Calculated properties

crystal & space group & functional & remark & formation energy referenced to the P42nm phases of MgB$_2$H$_8$ and CdB$_2$H$_8$ [meV/atom] \\
\hline
ordered Mg$_{0.5}$Cd$_{0.5}$B$_2$H$_8$ & Cmm2 & DFT (PBEsol) & doubtful: the cell and its end members may not have kept one structure & 0.459 \\